Crystal & Space group & Case & Method & Calculated min. direct gap [eV] \\
\hline
Mg$_4$SeTe$_3$ & P-4m2, No. 115 & +1.5% biaxial strain in the (100) plane & GGA-PBE & 2.055 \\
In$_2$GeSiO$_7$ & Cm, No. 8 & - & HSE06@PBE & 4.296 \\